Computed values

Within r2SCAN + Boltzmann transport with electron-phonon scattering, L12 Zr3In (remark: this method missed its lab check) is found to have a phonon-limited electrical resistivity at 295 K of 33.6 μΩ-cm and an electron mean free path λ at 295 K, from the ρλ product and the phonon-limited resistivity of 4.43 nm.
Trichloro(cyclopentadienyl)hafnium adsorbed on a full inhibitor layer of (dimethylamino)trimethylsilane (bound by SiMe3(NMe2) → SiC5H14N* + ½ H2; 1.9 per nm²), less one molecule per cell, on bare ruthenium(0001) (supercell area 1.57 nm², p_gas = 10 Pa) was studied in transition-state theory on rev-vdW-DF2//r2SCAN+rVV10 (remark: not checked against measurements; with estimated vibrations), where its log10(equilibrium coverage) of the molecularly adsorbed species at 250 °C, as a fraction of sites and with reactions neglected equals 0.0.
An N atom (bonded to 2 C and Sn; one of 2 alike) of intact adsorbed Sn(NMe2)4 on Mo(110), with half a layer of O in threefold hollows (2×1) (coverage 0.89 per nm²) was studied in r2SCAN ΔSCF on r2SCAN+rVV10 geometries (remark: its lab check passed, but had no case like this; the hole is probably overscreened in this small cell), where its BE(N 1s) relative to the Fermi edge with single-line experimental calibration equals 397.88 eV.
an isolated pair of neutral N and Hg atoms (lowest electronic state found, head-on collision, by centre-of-mass energy) was studied in scalar-relativistic PBE0 (remark: not checked against measurements), where its minimum internuclear distance at a collision energy of 1 eV equals 1.863 Å, its minimum internuclear distance at a collision energy of 3 eV equals 1.624 Å, its minimum internuclear distance at a collision energy of 10 eV equals 1.376 Å, its minimum internuclear distance at a collision energy of 30 eV equals 1.151 Å, its minimum internuclear distance at a collision energy of 100 eV equals 0.900 Å and its minimum internuclear distance at a collision energy of 300 eV equals 0.687 Å.
the pre-reaction complex of the gas-phase ligand exchange Ni(CH2CHCH2)2 + Al(CH3)3 → Ni(CH2CHCH2)(CH3) + Al(CH2CHCH2)(CH3)2 (singlet spin state) was studied in PBE0-D3(BJ)//ωB97X-D3(BJ) (remark: not checked against measurements), where its relative enthalpy ΔH at 298 K (isolated reactants taken as zero) equals -24.1 kJ mol⁻¹.
Within r²SCAN, a free-standing [110] NW (diameter 1.21 nm) of cubic IrAl [#221] (36 atoms per unit cell, composition Al18Ir18, T = 300 K, transport along the wire axis, projected onto atomic spheres) (remark: magnetic here, unlike the bulk, perhaps spuriously; functionals differ widely on its moments) is found to have a G_undercoordinated/G_total (ballistic) of 80.0 %.
gaseous ZnCl(OH) (name: chloro(hydroxo)zinc) was studied in ωB97M-V without VV10//ωB97X-D3(BJ) (remark: not checked against measurements), where its static isotropic electronic polarizability α_iso equals 6.15 Å3.
the gas-phase dissociative ionization e⁻ + InMe2(NMe3) → InMe(NMe3)⁺ + CH3 + 2 e⁻ was studied in ωB97M-V//ωB97X-D3(BJ) (remark: not checked against measurements), where its thermodynamic threshold (T = 0 K) equals 7.74 eV.
Within HSE, silicon substituting for oxygen in B-Ta2O5 [#15] (site 4e (2 × Ta, mean bond length 1.91 Å)) (remark: an unsure finite-size correction; the host's gap is unsure) is found to have a (6+/2+) defect level above the top of the valence band of 3.90 eV and a (6+/2+) defect level below the bottom of the conduction band of 0.86 eV.
ZrO2, polar orthorhombic Pca21 structure, O sublattice 3.12% vacant with no charge compensation ((001)-oriented film, +2% biaxial strain, Zr32O62 supercell) was studied in r2SCAN+rVV10, where its mean Born dynamical charge of Zr equals 5.28 e and its mean Born dynamical charge of O equals -2.73 e.
An O atom (neighbours Zn at 1.88 Å (which has 4 O), Zn at 1.92 Å (4 O), In at 2.27 Å (6 O), Zn at 2.47 Å (4 O); 2.57 Å from the defect) at an O vacancy holding one H (charge -1; as H on metal; the missing O was bonded to 4 Zn; nearest metals Zn at 1.1 Å, Zn at 1.6 Å, Zn at 2.2 Å, Zn at 3.2 Å and Zn at 3.3 Å) in amorphous InGaZnO_x (In/Ga/Zn molar ratio 1/1/4) was studied in r2SCAN ΔSCF (remark: not checked against measurements; a learned potential made the glass; metals trap two of the electrons, and in HSE06 such forms are almost never as stable as charge +1; includes a lasting rearrangement of the glass; without the cell's charged background, about 0.2 eV higher per unit of positive charge), where its O 1s BE shift vs. mean O BE of the defect-free film equals -0.84 eV.
interstitial O at the asymmetric 35.4° grain boundary (1 -4 1)/(-11 -4 5) (Σ27) in fcc Cu (site ranked 83 of 91 from the most stable by a learned potential, 1.23 solute atoms per nm²) was studied in LAK + Landauer transport (remark: the same calculation in r2SCAN missed its lab check on pure metals' clean boundaries), where its RA_doped − RA_clean equals 0.13 fΩ m², its specific resistance equals 0.301 fΩ m², its average reflection probability R equals 25.4 % and its Landauer–Büttiker conductance per unit area equals 0.8423 ×10¹⁵ S/m².